Calculated properties

TASK gives an N vacancy near the interface of SiO2 on GaN(1-100) (1.8 Å into the GaN from interface 2, at a site bonded to 4 Ga) (remark: one site in one model; the defect moves or rebonds away from this site; its rebonding leaves an atom further out short of a bond; not converged with the cell's size; a charge may be bound only by the small cell; the same calculation in HSE06 missed its lab check) an effective correlation energy U (charge +2) of -1.40 eV.